When the transition state of the gas-phase ligand exchange TaH3F2 + SiH4 → TaH4F + SiH3F (singlet path) is calculated with ωB97X-D3(BJ), the Ta···F separation in the bond undergoing cleavage is 2.15 Å, the breaking-bond Ta-F MBO is 0.39, the Si···H separation in the bond undergoing cleavage is 1.63 Å, the breaking-bond Si-H MBO is 0.56, the d(Ta–H) of the forming bond is 1.93 Å and the MBO of the forming Ta–H bond is 0.38.